Computed values

At the HSE level, a neutral In antisite on the Te site (site 1 of 3) in monoclinic In8Te3Se2S3 (Cm) (periodic cell with 48 atoms) shows a DOS near EF (about ±0.4 eV) of 0.269 states/eV per atom.
According to r²SCAN+SOC, a neutral Ti-site vacancy (13-fold site) in rhombohedral Zr6Ti12O (R-3m) (periodic cell with 38 atoms) has a DOS near EF (about ±0.4 eV) of 1.097 states/eV per atom.
At the vdW-DF2 level, Hf incorporated on the Zr sublattice in cubic MgZr3N (Pm-3m) (substitution level 1/24) shows a DOS near EF (about ±0.4 eV) of 0.580 states/eV per atom.
According to r²SCAN, tetragonal RuPb2 (P42/mnm) has a DOS near EF (about ±0.4 eV) of 0.494 states/eV per atom, an arithmetic mean of the Voigt and Reuss shear moduli of 37.47 GPa, a VRH Young's modulus of 98.34 GPa and an isotropic Poisson ratio (VRH) of 0.312.
At the HISS level, Zr3V2Ag (P4/mmm) shows a DOS near EF (about ±0.4 eV) of 1.042 states/eV per atom.
According to vdW-DF2, Ge substituting for Ga in Ti3Pt2Ga (P4/mmm) (1 in 4) has a DOS near EF (about ±0.4 eV) of 0.960 states/eV per atom.
At the OFR2 level, a neutral Ni-site vacancy (6-fold site) in tetragonal PdNi5Se8 (I-4m2) (periodic cell with 28 atoms) shows a DOS near EF (about ±0.4 eV) of 0.635 states/eV per atom.
At the r²SCAN+SOC level, a neutral Ge-site vacancy (next to 1 Ge, 4 Si and 5 W) in tetragonal W3MoGe4Si4 (P4mm) (periodic cell with 48 atoms) shows a DOS near EF (about ±0.4 eV) of 0.231 states/eV per atom.